Calculated properties

r2SCAN+rVV10 run on PtCuS₂ (#10) finished: density = 7.67 g/cm³, energy above competing phases = 74 meV/atom, cohesive energy = 4.43 eV/atom, states at Fermi level = 0.11 per eV per atom
DFT-PBEsol run on La₃Ca₂Ge₅ (#20) finished: volume = 26 Å³/atom